First-principles data

Crystal	Case	Theory	Remark	Change in adsorption energy from the clean surface (positive if weaker) [eV]
MoCp2Cl2 adsorbed on Mo(110) precovered with 9.1 CO per nm²	in-plane cell area 1.75 nm²	r²SCAN+rVV10//rev-vdW-DF2	the same calculation in rev-vdW-DF2 missed its lab check on clean surfaces; an adsorbed state may be short-lived; it may split as it lands; it binds differently on the clean surface	1.20